DFT results

formula	space group	case	method	result
Ca$_3$Cu$_4$Si$_2$	C2/m, no. 12	neutral Ca vacancy ($\mathrm{V_{Ca}}$) (13-fold site), periodic cell with 27 atoms	DFT-LDA	DOS within ~0.4 eV of E$_F$ 0.467 states/eV per atom
Rb$_2$TiF$_5$	P4/mmm, no. 123	Cl-for-F substitution ($\mathrm{Cl_{F}}$) (2-fold site), 1 out of 20	DFT-LDA	DOS within ~0.4 eV of E$_F$ 0.357 states/eV per atom; near-E$_F$ spin polarization 94.75 %; cell spin magnetic moment 4 Bohr magnetons; maximum local spin moment 0.896 Bohr magnetons